DFT results

Crystal	Symmetry	System	Functional	Surface energy [J/m2]
Pd6CuAs	I4/mmm	(100) surface, 10.1 Å film	GGA-PBEsol	1.54